Simulation summary

Crystal & Space group & Case & Method & Remark & Result \\
\hline
Ba$_{3}$YInS$_{6}$ & R-3c & holes & r2SCAN + spin-orbit coupling & - & absolute Seebeck coefficient S(T = 600 K) at doping level N = 1e+18 cm⁻³ 760 uV/K; absolute Seebeck coefficient S(T = 600 K) at doping level N = 1e+19 cm⁻³ 562 uV/K; absolute Seebeck coefficient S(T = 600 K) at doping level N = 1e+20 cm⁻³ 365 uV/K; absolute Seebeck coefficient S(T = 600 K) at doping level N = 1e+21 cm⁻³ 174 uV/K \\
Ag$_{2}$MgInF$_{7}$ & Imma & electrons as charge carriers & HSE06 + spin-orbit coupling & - & absolute Seebeck coefficient S(T = 600 K) at doping level N = 1e+18 cm⁻³ -501 uV/K; absolute Seebeck coefficient S(T = 600 K) at doping level N = 1e+19 cm⁻³ -306 uV/K; absolute Seebeck coefficient S(T = 600 K) at doping level N = 1e+20 cm⁻³ -130 uV/K \\
NbOBr3 & P-421m & holes & r2SCAN + spin-orbit coupling & - & absolute Seebeck coefficient S(T = 600 K) at doping level N = 1e+18 cm⁻³ 734 uV/K; absolute Seebeck coefficient S(T = 600 K) at doping level N = 1e+19 cm⁻³ 535 uV/K; absolute Seebeck coefficient S(T = 600 K) at doping level N = 1e+20 cm⁻³ 337 uV/K; absolute Seebeck coefficient S(T = 600 K) at doping level N = 1e+21 cm⁻³ 143 uV/K \\
ordered Cd$_{0.5}$Zn$_{0.5}$GeP$_{2}$ & I-4 & holes & r2SCAN + spin-orbit coupling & - & absolute Seebeck coefficient S(T = 600 K) at doping level N = 1e+18 cm⁻³ 630 uV/K; absolute Seebeck coefficient S(T = 600 K) at doping level N = 1e+19 cm⁻³ 433 uV/K; absolute Seebeck coefficient S(T = 600 K) at doping level N = 1e+20 cm⁻³ 245 uV/K; absolute Seebeck coefficient S(T = 600 K) at doping level N = 1e+21 cm⁻³ 94 uV/K \\
bismuth indate & R3c & electrons as charge carriers & HSE06 + spin-orbit coupling & - & absolute Seebeck coefficient S(T = 600 K) at doping level N = 1e+18 cm⁻³ -717 uV/K; absolute Seebeck coefficient S(T = 600 K) at doping level N = 1e+19 cm⁻³ -519 uV/K; absolute Seebeck coefficient S(T = 600 K) at doping level N = 1e+20 cm⁻³ -322 uV/K; absolute Seebeck coefficient S(T = 600 K) at doping level N = 1e+21 cm⁻³ -139 uV/K \\
BaSnS$_{2}$ & P2$_{1}$/c & holes & r2SCAN + spin-orbit coupling & - & absolute Seebeck coefficient S(T = 600 K) at doping level N = 1e+18 cm⁻³ 603 uV/K; absolute Seebeck coefficient S(T = 600 K) at doping level N = 1e+19 cm⁻³ 406 uV/K; absolute Seebeck coefficient S(T = 600 K) at doping level N = 1e+20 cm⁻³ 224 uV/K; absolute Seebeck coefficient S(T = 600 K) at doping level N = 1e+21 cm⁻³ 85 uV/K \\
Na6Ge2S7 & C2/c & holes & r2SCAN + spin-orbit coupling & The holes are so heavy that they may hop rather than move in bands, which the calculation assumes & absolute Seebeck coefficient S(T = 600 K) at doping level N = 1e+18 cm⁻³ 779 uV/K; absolute Seebeck coefficient S(T = 600 K) at doping level N = 1e+19 cm⁻³ 580 uV/K; absolute Seebeck coefficient S(T = 600 K) at doping level N = 1e+20 cm⁻³ 382 uV/K; absolute Seebeck coefficient S(T = 600 K) at doping level N = 1e+21 cm⁻³ 188 uV/K \\
beryllium ammonium phosphate & Pna2$_{1}$ & electrons as charge carriers & HSE06 + spin-orbit coupling & - & absolute Seebeck coefficient S(T = 600 K) at doping level N = 1e+18 cm⁻³ -503 uV/K; absolute Seebeck coefficient S(T = 600 K) at doping level N = 1e+19 cm⁻³ -307 uV/K; absolute Seebeck coefficient S(T = 600 K) at doping level N = 1e+20 cm⁻³ -130 uV/K \\
Zr4O5N2 & I4cm & holes & r2SCAN + spin-orbit coupling & - & absolute Seebeck coefficient S(T = 600 K) at doping level N = 1e+18 cm⁻³ 734 uV/K; absolute Seebeck coefficient S(T = 600 K) at doping level N = 1e+19 cm⁻³ 536 uV/K; absolute Seebeck coefficient S(T = 600 K) at doping level N = 1e+20 cm⁻³ 338 uV/K; absolute Seebeck coefficient S(T = 600 K) at doping level N = 1e+21 cm⁻³ 140 uV/K \\
Hf$_{2}$TiO$_{6}$ & P4$_{2}$/mnm & electrons as charge carriers & r2SCAN + spin-orbit coupling & - & absolute Seebeck coefficient S(T = 600 K) at doping level N = 1e+18 cm⁻³ -854 uV/K; absolute Seebeck coefficient S(T = 600 K) at doping level N = 1e+19 cm⁻³ -655 uV/K; absolute Seebeck coefficient S(T = 600 K) at doping level N = 1e+20 cm⁻³ -457 uV/K; absolute Seebeck coefficient S(T = 600 K) at doping level N = 1e+21 cm⁻³ -257 uV/K \\
Zn$_{2}$SnTe$_{4}$ & P-42m & holes & r2SCAN + spin-orbit coupling & The undoped crystal's own electrons and holes change the coefficient by 10 μV/K or more up to 10¹⁹ per cm³ at 300 K, up to 10²⁰ at 600 K and up to 10²⁰ at 900 K, and the second set's often at heavier doping and lower temperature too. Those values, of which some even have their sign reversed, hang on the gap, and on giving electrons and holes the same relaxation time. r2SCAN usually makes a gap too narrow. HSE06 gives these bands a gap of 0.19 eV & absolute Seebeck coefficient S(T = 600 K) at doping level N = 1e+18 cm⁻³ -56 uV/K; absolute Seebeck coefficient S(T = 600 K) at doping level N = 1e+19 cm⁻³ -7 uV/K; absolute Seebeck coefficient S(T = 600 K) at doping level N = 1e+20 cm⁻³ 162 uV/K; absolute Seebeck coefficient S(T = 600 K) at doping level N = 1e+21 cm⁻³ 81 uV/K \\
Dion–Jacobson layered perovskite CsLaNb$_{2}$O$_{7}$ & - & holes & HSE06 + spin-orbit coupling & - & absolute Seebeck coefficient S(T = 600 K) at doping level N = 1e+18 cm⁻³ 764 uV/K; absolute Seebeck coefficient S(T = 600 K) at doping level N = 1e+19 cm⁻³ 566 uV/K; absolute Seebeck coefficient S(T = 600 K) at doping level N = 1e+20 cm⁻³ 368 uV/K; absolute Seebeck coefficient S(T = 600 K) at doping level N = 1e+21 cm⁻³ 179 uV/K \\